Computed values

formula	space group	system	theory	remark	result
a-InZnO (In:Zn = 5:1)	-	O atom (bonded to 1 In and 3 Zn; 3.26 Å from the defect) at an O vacancy with one H 2.3 Å away (charge -1; as H on metal; the missing O was bonded to 1 In and 2 Zn; the metals nearest to the vacant site are Zn at 1.5 Å, Zn at 1.6 Å, In at 1.8 Å, In at 3.0 Å and In at 3.7 Å)	DFT (r2SCAN)	such values missed their lab check; a learned potential made the glass; it may ionize in a larger cell; metals trap two of the electrons, and in HSE06 such forms are almost never as stable as charge +1	NQCC C_Q for ¹⁷O 3.17 MHz; EFG tensor asymmetry 0.25
ordered Mg0.125Zn0.875Se	F-43m	Sn_Zn defect, an ordered alloy, on the 4b site with 4 Se neighbours at a mean 2.47 Å, with the pure elements as reservoirs	hybrid DFT (HSE06)	not checked against measurements	formation energy with the Fermi level at midgap 2.13 eV; defect charge state q (EF at midgap) 1 e; formation energy at the VBM for charge state +2 -0.32 eV; formation energy at the VBM for charge state +1 0.88 eV; formation energy at the VBM for charge state 0 2.44 eV